DFT results

orthorhombic strontium tin oxide(101) surface [Imma, no. 74], top layer Sr<sub>2</sub>O<sub>2</sub>, then O, from the bulk band edges by HSE06 -> EA 1.7 eV
wurtzite carborundum, phosphorus at the carbon position by HSE06 (remark: further charges may be stable) -> (+/0) donor level above the valence band 3.11 eV, donor ionization energy (+/0) 0.05 eV; vs experiment: SiC (4H, P63mc): defect level below the conduction band = 93 meV (for P, donor, deeper of two levels)